We ran r²SCAN on rhombohedral Co3 Ni1 Ti4 [R-3m, #166] and found that its interband ε2 (0.5 eV) is 83, its interband ε2 (0.75 eV) is 37, its interband ε2 (1 eV) is 20, its interband ε2 (1.25 eV) is 17, its interband ε2 (1.5 eV) is 16 and its interband ε2 (2 eV) is 16.

We ran r²SCAN on tetragonal Cu1 Ge1 Si1 Ti1 [P4/nmm, #129] and found that its volume is 14 Å³/atom.

When orthorhombic Ir1 Sr3 [Cmcm, #63] is calculated with r²SCAN+rVV10, the electrons per atom (filled shells, Ir 5d) is 8.9 and the band centre from the Fermi level (filled shells, Ir 5d) is -1.69 eV.

We ran r²SCAN on orthorhombic Li3 Mn1 N2 [Cmcm, #63] and found that its resistivity times mean free path along worst axis is 177 ×10⁻¹⁶ Ω m².

We ran r²SCAN+U on rhombohedral I6 In1 Na2 Pu1 [R3, #146] and found that its nearest neighbours (Pu–I) is 3.12 Å, its nearest neighbours (Na–I) is 3.19 Å and its nearest neighbours (In–I) is 3.39 Å.

When tetragonal Ni1 P1 Zr4 [P4/mcc, #124] is calculated with r²SCAN, the permittivity at 633 nm (ε1) is -1.3 and the permittivity at 633 nm (ε2) is 23.

We ran r²SCAN on monoclinic Pt8 Rh2 Sb1 [C2/m, #12] and found that its electrons per atom (filled shells, Rh 4d) is 8.2, its band centre from the Fermi level (filled shells, Rh 4d) is -2.66 eV, its electrons per atom (filled shells, Pt 5d) is 9.0, its band centre from the Fermi level (filled shells, Pt 5d) is -3.47 eV, its electrons per atom (filled shells, Sb 5s) is 1.6 and its band centre from the Fermi level (filled shells, Sb 5s) is -10.80 eV.

We ran r²SCAN+U on orthorhombic Li1 Ni2 O4 [Imma, #74] and found that its electron density of states mass is 3.9 m_e, its effective density of conduction states at 300 K is 1.9e+20 per cm³, its distance to the next conduction band of its spin is 0.00 eV, its distance to the conduction bottom of the other spin is 0.11 eV, its hole mass is 2.1 m_e and its hole density of states mass is 1.6 m_e.